DFT results

At the r²SCAN+D3(BJ) level, I6TiV (P-31m) (remark: not the ground state) shows a magnetic moment of 0.38 Bohr magnetons per atom. At the SevenNet-l3i5 (machine-learned potential) level, CsIrSe2 (P-3m1) shows a V/N of 27.1 Å³/atom. According to PET-MAD-S 1.6 (machine-learned potential), S8Sn3Zr (R-3m) has a formation enthalpy of -0.82 eV per atom. At the LDA level, MnAu2Ga (Fm-3m) shows a V/N of 15.2 Å³/atom.